Crystal & Theory & Nearest-neighbor Ga distance at the lowest-energy site [angstrom] & Adatom z coordinate at its ground-state site, with the clean surface's topmost atom at z = 0 [angstrom] & net Bader charge at the lowest-energy adsorption site [e] & Absolute value of the Hirshfeld-projected spin moment on the adatom, most stable site [μ_B] \\
\hline
a single F adatom on bare GaN(10-10) & r²SCAN+rVV10 & 1.76 & 1.77 & -0.75 & 0.01 \\